monoclinic ZrO2 (P21/c), C on O's site next to C on O's site, charge +1, spin 1/2, on the O site with 3 Zr at a mean 2.09 Å and the O site with 3 Zr at a mean 2.09 Å, about C1 symmetry, nucleus: Zr with 6 O at 2.06 to 2.22 Å and 1 C at 2.38 Å, 2.38 Å from the atom with the most spin by DD-PBE0 on HSE06 geometries (remark: hardly checked against measurements for such a metal; much of the isotropic part may be the PAW potential's error; the isotropic part is numerically unsure by about 3 MHz; the orbital term is left out, and may be large; the isotropic part lacks core polarization) → ⁹¹Zr isotropic hyperfine coupling constant 13.9 MHz